Simulation summary

Q: What does LAK on r²SCAN geometries give for a Ga atom (neighbours O at 1.85, 1.86, 1.86 and 1.89 Å; nearest metal In at 2.98 Å; 3.29 Å from the defect) at an O vacancy (charge +2; the missing O was bonded to 3 In and 1 Zn; nearest metals In at 1.8 Å, Zn at 2.2 Å, In at 2.4 Å, In at 2.6 Å and Zn at 3.3 Å) in amorphous InGaZnO4 cooled from the melt at 270 K/ps (remark: such values missed their lab check; a learned potential made the glass; includes a lasting rearrangement of the glass)?
A: The ⁷¹Ga quadrupolar coupling constant C_Q is 23.3 MHz and the asymmetry parameter η of the electric field gradient tensor is 0.68.